DFT results

r2SCAN+rVV10 gives a top Sc atom (originally bonded to 5 F) carrying 2 HCOO (the surface has 2 F fewer) on ScF3(100) at its fivefold site (1.62 nm² cell) (remark: a state may be metastable) an atoms-in-molecules (AIM) Bader charge of Sc of 2.26 e, a total Bader charge of the ligands of -1.43 e, a Δz(Sc), outward positive of 0.05 Å, a length of the shortest bond between Sc and a surface atom of 1.99 Å and a number of bonds still linking the Sc atom to the surface of 4.